formula	space group	system	theory	remark	result
amorphous In-Ga-Zn oxide (In:Ga:Zn = 2:1:2)	-	O atom (bonded to 2 In and 1 Ga; to 2 In, 1 Ga and 1 Zn without the defect; 2.97 Å from the defect) at an O vacancy (charge +2; the missing O was bonded to 2 Ga and 1 Zn; nearest metals Zn at 2.1 Å, Ga at 2.3 Å, Ga at 2.8 Å, Zn at 3.1 Å and In at 3.1 Å)	HSE06 on r²SCAN geometries	such values missed their lab check; a learned potential made the glass	¹⁷O quadrupole coupling constant (C_Q) -4.08 MHz
gas-phase dissociation Ni(EtCp)H⁺ → NiH + EtCp⁺	-	-	ωB97M-V//ωB97X-D3(BJ)	not checked against measurements; a ground state's spin is unsure	E_diss at 0 K 3.01 eV
Cl-covered Si(001)-2×1	-	reaction PH3(g) + Cl* → PH2* + HCl(g) (exchange with a surface group; the two bonds swap partners) at a surface Si atom, 2.36 nm² cell	ωB97M-V//r²SCAN+rVV10	not checked against measurements; includes a rearrangement after desorption	energy cost of desorbing the gaseous product from the surface -0.26 eV
TaSi2	P6222, No. 180	Si replacing Ta at a stacking fault with (0001) fault plane, fault vector 1/6[2-1-10]	r²SCAN	not checked against measurements; a lower structure may be missing	segregation energy at the site closest to the fault plane (negative = bound) -0.051 eV; Δγ per 1% of sites (dilute random solution estimate) 0.9 mJ/m²
wurtzite AlN	-	S hopping between interstitial positions, path: the lowest for long-range travel within one plane, charge -2	HSE	depends on the cell's size; a rival form or path lies close; not checked against measurements	lowest principal component of the activation elastic dipole tensor, transition state minus the orientation average of the ground state (positive if the crystal expands) -3.2 eV; intermediate principal value of the saddle-point elastic dipole tensor relative to the orientation-averaged ground state (positive = expansive) 2.8 eV; ΔP_max, largest principal elastic dipole of the transition state after subtracting the orientation-averaged ground-state dipole (positive for dilatation of the crystal) 21.9 eV
wurtzite Al0.75Sc0.25N with Zr on 6.25% of the cation sites and compensating vacancies on 2.08% of the cation sites	-	(0001) film at +1% biaxial strain, one quasi-random Al32Sc12Zr3N48 cell	r²SCAN+rVV10	-	mean Bader charge on Al atoms 2.49 e; mean Bader charge on Sc atoms 1.89 e; mean Bader charge on Zr atoms 2.33 e; mean Bader charge on N atoms -2.28 e
bare W(110)	-	ordered monolayer of the carboxylic acid C3H6O2 (R-COOH → RCOO* + ½ H2, R = ethyl)	optB88-vdW on rev-vdW-DF2 geometries	not checked against measurements; a small difference, which magnifies errors; at one density or more, a carboxylate has bent over, and binds through its carbon too	ΔE per added molecule (3.54 → 4.04 molecules/nm², ΔE < 0 favorable) -3.3 eV
reaction Zr(CH3NCH2)(N(CH3)2)* → Zr(N(CH3)2)* + CH3NCH2* on Si-terminated ZrSi2(021) (axes c < a < b)	-	-	r²SCAN+rVV10//rev-vdW-DF2	the same calculation in rev-vdW-DF2 missed its lab check; the saddle has no imaginary mode on a rigid slab	intrinsic activation energy of the surface step, from the adsorbed reactant 1.21 eV
wurtzite GaN	P63mc	As on N's site next to a vacancy of N, charge 0, spin 1/2, about Cs symmetry, nucleus: Ga with 4 N at 1.94 to 1.96 Å, 5.56 Å from the atom with the most spin, mean of 2 alike	DD-PBE0 on HSE06 geometries	the isotropic part lacks core polarization	gallium-69 contact hyperfine constant 35.8 MHz; Ga-69 dipolar hyperfine constant A_dip (A∥ = A_iso + 2A_dip) 1.73 MHz
the gas-phase reaction BiH2(NHtBu) → BiH2 + NHtBu	-	-	a collision-limit estimate on r²SCAN-D4//PBE0-D3(BJ)	not checked against measurements	common logarithm of an upper bound on the high-pressure-limit rate constant in s⁻¹ at 200 °C -0.1; common logarithm of an upper bound on the high-pressure-limit rate constant in s⁻¹ at 300 °C 3.2; common logarithm of an upper bound on the high-pressure-limit rate constant in s⁻¹ at 400 °C 5.5
free-standing (112) slab of tetragonal (P42/nmc) ZrO2 with 8 cation layers	-	Miller indices referred to a 3.6 × 3.6 × 5.2 Å cell, 1 NH3 adsorbed per 37 Å² surface cell on each side	r²SCAN+rVV10	not checked against measurements; it may have no barrier to the lower form; sensitive to the arrangement of H; only metastable	effective coordination number CN_eff for cation plane 1, starting from the termination with the higher vacuum level 5.7; effective coordination number CN_eff for cation plane 2, starting from the termination with the higher vacuum level 6.1; effective coordination number CN_eff for cation plane 3, starting from the termination with the higher vacuum level 7.1; effective coordination number CN_eff for cation plane 4, starting from the termination with the higher vacuum level 6.4; effective coordination number CN_eff for cation plane 5, starting from the termination with the higher vacuum level 6.5; effective coordination number CN_eff for cation plane 6, starting from the termination with the higher vacuum level 6.8
an isolated pair of neutral K and V atoms	-	lowest electronic state found, relative to the separate atoms	scalar-relativistic CCSD(T)	not checked against measurements	V(r = 0.25 Å) 5333.0 eV; V(r = 0.3 Å) 3500.8 eV; V(r = 0.35 Å) 2389.0 eV; V(r = 0.4 Å) 1674.4 eV; V(r = 0.45 Å) 1207.3 eV; V(r = 0.5 Å) 897.8 eV